We ran r²SCAN on InGa4Sb5 (I-4m2) and found that its computed minimum vertical band gap is 0.224 eV.